Within r2SCAN+U, AgCu₃O₁₂V₄ [R3] is found to have a largest site-resolved magnetic moment of 0.74 μ_B, a saturation magnetization of 0.00 T, an absolute value of the spin polarization at E_F of 100 % and an energy change from FM to the most stable non-FM ordering of -33.7 meV per magnetic atom.
hafnium molybdate [R3̄m] was studied in r2SCAN+rVV10, where its calculated energy band gap equals 3.83 eV.
Within DFT-r2SCAN, molybdenum trioxide [R3̄] is found to have a net spin moment of 0.00 Bohr magnetons per atom.
CsY4BiTe4 [R-3m] was studied in DFT-r2SCAN, where its intrinsic resistivity at 300 K equals 63.4 μΩ·cm.
Within r2SCANh, LiTaO3 [R-3c] (remark: without LO-TO splitting) is found to have a top zone-centre optical mode of 932 cm-1.
trirutile O₆V₂W (double counting: following, bands: r2scan, kelvin: 600, wavelength: 633) was studied in r2SCAN+DMFT at 600 K with no U on the anions, where its R(633 nm) from DMFT equals 19 %, its α_DMFT(λ = 633 nm) equals 11.0 per μm, its photon energy at α = 5 × 10⁴ cm⁻¹ for an insulator in DMFT equals 0.8 eV and its solar-weighted absorptance of a 200 nm layer from dynamical mean-field theory equals 83 %.
Within DFT-r2SCAN, GaHf₂O₈Sb [Immm] is found to have an E_form of -2.76 eV/atom.
LaMg2NbN4 [P3121] was studied in a fit to the RPA's screening (on r2SCAN's bands), where its screening parameter equals 1.33 Å⁻¹.
N₅O₂Sc₇ [R3̄m] was studied in DFT-r2SCAN, where its polarization-dependent reflectance difference (633 nm) equals 26 points, its average interband ε_2 from 800 to 2500 nm equals 10.9, its average C_abs/V of a small sphere in water (λ = 700–1350 nm) equals 33.7 μm² per μm³ and its average C_abs/V of a small sphere in water (λ = 400–700 nm) equals 10.3 μm² per μm³.
Within r2SCAN with the coupling to phonons, Al₄Mg [P3̄m1] (spin-orbit: if heavy) is found to have a Sommerfeld coefficient γ (r2SCAN, SOC-corrected where applicable) of 6.44 mJ/(mol K²).
ZnMnS2 [Pmc21] was studied in DFT-HSE06, where its cell volume per atom equals 21.1 Å3/atom.
Within r2SCAN+rVV10, lanthanum tritelluride [Cmcm] is found to have a cell volume per atom of 32.3 Å3/atom.